First-principles data

[r²SCAN] Ca2 O6 Sr1 W1 (R3) (remark: signs depend on the cell's orientation): linear EO (Pockels) coefficient r33 = -5.37 pm/V, linear EO (Pockels) coefficient r13 = -2.25 pm/V, linear EO (Pockels) coefficient r51 = -1.37 pm/V, linear EO (Pockels) coefficient r22 = 1.25 pm/V, linear EO (Pockels) coefficient r11 = 0.21 pm/V, linear EO (Pockels) coefficient r41 = 0.04 pm/V
[r²SCAN] B2 F1 Li6 O6 Rb1 (Pnma): single-axis rms displacement u_rms (Rb, 0 K) = 0.055 Å, single-axis rms displacement u_rms (Li, 0 K) = 0.080 Å, single-axis rms displacement u_rms (B, 0 K) = 0.054 Å, single-axis rms displacement u_rms (O, 0 K) = 0.061 Å, single-axis rms displacement u_rms (F, 0 K) = 0.075 Å
[r2SCAN and r2SCAN+rVV10] Hg1 Rb6 S4 (P6_3mc): static dielectric constant κ = 8
[r²SCAN] La1 O16 V4 Y3 (C222): maximum longitudinal piezoelectric stress coefficient = 0.00 C/m2, effective d33 along the optimum direction = 0.1 pC/N, maximum piezoelectric strain constant in shear = 0.5 pC/N, magnitude of the hydrostatic piezoelectric coefficient dh = 0.0 pC/N, effective g33 along the optimum direction = 1.1 mV m/N, maximum k_t² = 0.0 %
[r²SCAN] Mg2TeS (I-42d): 1D RMS atomic displacement (Mg, 0 K) = 6.1 pm, 1D RMS atomic displacement (Mg, 300 K) = 12.3 pm, 1D RMS atomic displacement (S, 0 K) = 5.5 pm, 1D RMS atomic displacement (S, 300 K) = 11.0 pm, 1D RMS atomic displacement (Te, 0 K) = 4.3 pm, 1D RMS atomic displacement (Te, 300 K) = 11.7 pm
[r²SCAN] tetragonal LaOF, at 300 kelvin: frequency at 50% cumulative lattice thermal conductivity for 100 nm grains = 109 cm^-1, frequency at 90% cumulative lattice thermal conductivity for 100 nm grains = 334 cm^-1
[r2SCAN and r2SCAN+rVV10] (C4H10N2)(C6H6O2) (P-1): static dielectric constant κ = 4
[r2SCAN+rVV10] Co1 Mn1 Se2 (P-4m2), at 300 kelvin: frequency ω at which the normalized cumulative κL reaches 50% = 42 cm^-1, frequency ω at which the normalized cumulative κL reaches 90% = 104 cm^-1
[HSE06 with spin–orbit coupling] O5 V2 (C2/m), holes: S at carrier concentration 1e+19 cm⁻³ and T = 900 K = 643 μV K⁻¹, S at carrier concentration 1e+21 cm⁻³ and T = 900 K = 246 μV K⁻¹
[r2SCAN+rVV10] As1 Ir1 S4 (C2/m), at 300 kelvin: median mean free path of heat carriers = 77 nm, thermal-conductivity-weighted median phonon group velocity = 3.3 km s⁻¹, median τ of heat-carrying phonons = 21 ps
[r²SCAN] Ag1 As1 Na2 (Cmcm): single-axis rms displacement u_rms (Na, 0 K) = 0.077 Å, single-axis rms displacement u_rms (Ag, 0 K) = 0.046 Å, single-axis rms displacement u_rms (As, 0 K) = 0.047 Å
[r²SCAN] C1 Dy2 N2 O2 (P-3m1): constant-volume specific heat (Cv, 298 K) = 0.319 J g⁻¹ K⁻¹